Computed values

Q: What does DFT-HSE06 give for the (100) surface of YMn2B2 (I4/mmm) (6.9 Å film)?
A: The N(E) within ~0.2 eV of EF is 0.258 states/eV per atom, the spin polarisation near the Fermi level is -0.47 % and the max. atomic spin moment ms is 3.670 μ_B.

Q: What does rVV10 give for phosphorus at the selenium position (site 2 of 2) in Zr3S3Se2Te (P3m1) (25% P substitution)?
A: The N(E) within ~0.4 eV of EF is 0.265 states/eV per atom.

Q: What does MEAM (force field) give for a (0 0 1)-oriented surface of TiCo (Cmcm) (7.9 Å thin film)?
A: The E_surf is 2.40 J m⁻².

Q: What does optPBE-vdW give for TiS2 (P63mc)?
A: The heat of formation is -1.48 eV/atom.
In experiments on TiS2 (hexagonal, P-3m1), the formation enthalpy is -407.1 kJ/mol (298 K).

Task: estimate the DFT-HSE06 result for BaMoO3 (R-3m).
Answer: max. atomic spin moment ms 1.181 μ_B

Task: estimate the DFT-PBEsol result for a neutral vacancy on the ruthenium sublattice (next to 8 Al, 2 Co and 4 Ru) in NbRu3Co2Al4 (P4mm) (40-atom host supercell).
Answer: N(E) within ~0.4 eV of EF 0.603 states/eV per atom

Task: estimate the SevenNet-0 (machine-learned potential) result for MnFe2Ni3 (P4/nmm).
Answer: heat of formation 0.01 eV/atom

Task: estimate the PET-OMat-S (machine-learned potential) result for lead at the aluminum position (site 1 of 2) in ordered Ga0.4Al0.6N (I-4m2) (1/15 substitution).
Answer: ΔE_sub 5.68 eV

Q: What does DFT-PBEsol give for Rb2ScSbTe4 (P2/m)?
A: The heat of formation is -0.87 eV/atom.

Task: estimate the r2SCAN+rVV10 result for a neutral vacancy on the gold sublattice (next to 10 Au and 2 Cu) in Au5Cu (P-62m) (supercell of 36 atoms, under copper-rich conditions).
Answer: E_f 0.65 eV

Q: What does DFT-HSE06 give for a (1 1 0)-oriented surface of BaSrSi (F-43m) (5.5 Å thin film)?
A: The E_vac − E_VBM is 2.56 eV.

Task: estimate the PBEsol+D3(BJ) result for silver at the calcium position in a sheet of CaMgSbI (1/8 substitution) (remark: doubtful).
Answer: net spin magnetisation per cell 0.433 μ_B and max. atomic spin moment ms 0.032 μ_B

Task: estimate the DFT (LDA) result for a neutral aluminum antisite on the yttrium site in B2 YAl (supercell of 32 atoms, under aluminum-rich conditions) (remark: doubtful: it includes the strain energy of another functional's geometry).
Answer: E_f 0.46 eV

Q: What does PET-OMAD-S (machine-learned potential) give for a (11-20)-oriented surface of Pb4SnS4Te (R3m) (4.2 Å thin film)?
A: The E_surf is 0.24 J m⁻².

Task: estimate the SevenNet-l3i5 (machine-learned potential) result for MnFe7 (Cmmm).
Answer: lowest optical phonon frequency at Γ (imaginary shown as negative) -27.21 cm-1

Task: estimate the DFT-r2SCAN result for Cd2HgS2Te (I-4m2).
Answer: heat of formation -0.51 eV/atom

Q: What does r2SCAN+D3(BJ) give for a 2D slab of RhPoAt (C2/m) (N = 3 layers)?
A: The mean nearest-neighbour (NN) spacing is 2.739 angstrom, the thickness between the outermost atoms is 15.79 angstrom and the average interlayer spacing is 6.266 angstrom.

Q: What does rVV10 give for a 2D slab of Ni5GaSe2 (I4/mmm) (N = 2 layers)?
A: The workfunction is 4.87 eV.

Task: estimate the DFT (LDA) result for a neutral vacancy on the aluminum sublattice (next to 1 As and 3 Sb) in InAl3AsSb3 (Amm2) (32-site supercell, all Δμ = 0 relative to the elemental phases) (remark: doubtful: it includes the strain energy of another functional's geometry).
Answer: E_f 3.02 eV

Task: estimate the DFT-HSE06 result for a (1 0 0)-oriented surface of MgCdZn2O4 (I-4m2) (8.8 Å thin film).
Answer: E_vac − E_VBM 5.27 eV

Task: estimate the DFT-r2SCAN result for a neutral vacancy on the zirconium sublattice in a sheet of Zr2TaSe6 (36-site supercell, all Δμ = 0 relative to the elemental phases).
Answer: E_f 4.19 eV

Task: estimate the DFT-r2SCAN result for a (11-20)-oriented surface of Mg2YCu2Ge2 (R-3m) (8.4 Å thin film).
Answer: mean nearest-neighbour (NN) spacing 2.568 angstrom, film thickness (nucleus to nucleus) 6.938 angstrom and shortest nearest-neighbor distance 2.447 angstrom

Task: estimate the DFT-PBEsol result for a (0001)-oriented surface of CrPd3Cu3 (P63/m) (11.0 Å thin film) (remark: not the ground state).
Answer: N(E) within ~0.2 eV of EF 0.835 states/eV per atom, spin polarisation near the Fermi level 55.21 % and max. atomic spin moment ms 3.290 μ_B

Task: estimate the DFT-PBEsol result for a (1 0 0)-oriented surface of Ca2Pd2Bi (C2/c) (4.9 Å thin film).
Answer: workfunction 2.89 eV